C28H22CuN4O6 (space group P-1); r²SCAN+rVV10; magnetisation μ0M: 0.020 T
thulium platinum arsenide (TmPtAs) (space group P6_3/mmc); DFT (r2SCAN); shortest Pt–As bond length: 2.47 angstrom; shortest Tm–Pt bond length: 2.97 angstrom; shortest Tm–As bond length: 2.99 angstrom
Cu3(PO4)2 (cupric phosphate) (space group P2_1/c); r²SCAN+U; hull distance: 6 meV atom⁻¹; density: 4.62 g/cm³
Sr2PdAu7 intermetallic (space group P-4m2); DFT (r2SCAN); strontium electric field gradient (Vzz): 4.02 ×10²¹ V/m²; asymmetry parameter of the electric field gradient at Sr: 0.13; absolute value of eQV_zz/h at the strontium nucleus: 29.7 MHz; highest-frequency Sr NQR line: 4.94 MHz; palladium electric field gradient (Vzz): 5.42 ×10²¹ V/m²; asymmetry parameter of the electric field gradient at Pd: 0.00